{"formula": "Ta₂W₂FeB₄", "sg": "C2/m", "xc": "DFT (r2SCAN)", "magnetic moment per atom [μ_B/atom]": 0.22}
{"formula": "LaLuWB₆", "sg": "Pbam", "case": "(010) slab", "xc": "DFT (r2SCAN)", "surface formation energy [J m⁻²]": 1.90}
{"formula": "NaPtGa₂Al₄", "sg": "P4/mmm", "xc": "DFT (r2SCAN)", "r2SCAN resistivity of a square wire of width 8 nm at room temperature [μΩ·cm]": 23.5}
{"formula": "Bi2ZrO4F2", "sg": "I4/mmm", "xc": "hybrid DFT (HSE06)", "computed minimum vertical gap between the valence and conduction bands [eV]": 4.51, "mass per unit volume [g/cm^3]": 8.54, "decomposition energy (negative if stable) [meV atom⁻¹]": 36}